First-principles data

formula  space group  theory  centre of the most intense infrared absorption band [cm-1]  band strength A of the most intense IR absorption [km/mol]  infrared intensity sum [km/mol]  frequency of the highest polar LO mode [cm-1]
AlBiBr6  P-1  r2SCAN+rVV10 and r2SCAN  378  352  1371  442
C5H4MgN2O5  P21  r2SCAN+rVV10 and r2SCAN  3283  1655  11299  3543
InP4N7  Pmn2_1  DFT (r2SCAN)  1156  3613  18540  1358
Ca3VN3  Cmcm  DFT (r2SCAN)  714  1482  6341  827
Cu2InBS4  I-4  DFT (r2SCAN)  583  1130  2402  606
Mg2TeS  P3m1  r2SCAN+rVV10 and r2SCAN  280  767  1362  393
Sn3TiO8  Immm  DFT (r2SCAN)  382  3988  13340  774
Sb6O5F8  P1  r2SCAN+rVV10 and r2SCAN  541  859  10398  812